Compound & Symmetry & Case & Theory & Remark & Result & observed \\
\hline
CoNiSi$_2$ & Pmm2, orthorhombic & - & DFT (PBE) & - & formation energy -0.46 eV per atom & - \\
galena (PbS) & Fm-3m & (110) surface, 4.2 Å film & WC & - & electron affinity (EA) 2.99 eV & PbS (Fm-3m): electron affinity = 4.6 eV (300 K) \\
HfTiSi$_4$ & Amm2, orthorhombic & (010) surface plane, 5.4 Å thick film & DFT (PBE) & - & workfunction 4.56 eV & - \\
PdNiGe & P4/nmm, tetragonal & (001) surface plane, 6.2 Å thick film & DFT (r2SCAN) & doubtful & density of states within about 0.2 eV of the Fermi energy 0.066 states/eV per atom & - \\